r2SCAN+rVV10 run on Cu2InGaTe2Se2 (C2), small electron polaron (remark: no self-trapped carrier was found) finished: self-trapping energy EST = 0.00 eV
r²SCAN run on K3VO3S (P21/m), self-trapped hole finished: self-trapping energy EST = 0.51 eV, level position above the VBM = 1.16 eV, strain energy of the distorted lattice = 0.65 eV, migration barrier = 0.06 eV
r²SCAN run on YAM (YAM), small hole polaron finished: self-trapping energy EST = 0.97 eV, level position above the VBM = 2.47 eV, strain energy of the distorted lattice = 1.50 eV, migration barrier = 0.52 eV
r²SCAN run on LaY7O12 (C2/c), self-trapped hole finished: self-trapping energy EST = 0.56 eV, level position above the VBM = 1.66 eV, strain energy of the distorted lattice = 1.10 eV
r²SCAN run on Mg2AsN3 (Cmc2_1), small hole polaron finished: self-trapping energy EST = 0.11 eV, level position above the VBM = 0.90 eV, strain energy of the distorted lattice = 0.79 eV, migration barrier = 0.05 eV
r²SCAN run on Sr2Al6O11 (Pnnm), self-trapped hole finished: self-trapping energy EST = 1.22 eV, level position above the VBM = 2.74 eV, strain energy of the distorted lattice = 1.52 eV
r2SCAN+rVV10 run on Bi2S6O21 (P-1), small hole polaron finished: self-trapping energy EST = 1.32 eV, level position above the VBM = 2.86 eV, strain energy of the distorted lattice = 1.54 eV
r²SCAN run on BaPd(SO4)2 (C2/m), small electron polaron finished: self-trapping energy EST = 0.86 eV, Ec − Et = 2.00 eV, strain energy of the distorted lattice = 1.14 eV, migration barrier = 0.29 eV
r²SCAN run on Mg2VN3 (Cmc2_1), small hole polaron (remark: no self-trapped carrier was found) finished: self-trapping energy EST = 0.00 eV
r2SCAN+rVV10 run on platinum disulfide (R-3m), small electron polaron (remark: no self-trapped carrier was found) finished: self-trapping energy EST = 0.00 eV
r²SCAN run on KSc2F7 (Cmmm), small electron polaron finished: self-trapping energy EST = 0.97 eV, Ec − Et = 2.45 eV, strain energy of the distorted lattice = 1.48 eV, migration barrier = 0.34 eV
r²SCAN run on 2H-copper scandium oxide (P6_3/mmc), small hole polaron (remark: no self-trapped carrier was found) finished: self-trapping energy EST = 0.00 eV
r2SCAN+rVV10 run on CdZnSe2 (R3m), self-trapped hole (remark: no self-trapped carrier was found) finished: self-trapping energy EST = 0.00 eV
r²SCAN run on alumotantite (aluminum tantalate), small electron polaron finished: self-trapping energy EST = 0.25 eV, Ec − Et = 0.91 eV, strain energy of the distorted lattice = 0.66 eV
r2SCAN+rVV10 run on CaZn2Sb2 (P-3m1), small hole polaron (remark: no self-trapped carrier was found) finished: self-trapping energy EST = 0.00 eV
r2SCAN+rVV10 run on Li2HPO3·H2O (P2_1/c), small hole polaron finished: self-trapping energy EST = 1.37 eV, level position above the VBM = 3.87 eV, strain energy of the distorted lattice = 2.50 eV, migration barrier = 1.10 eV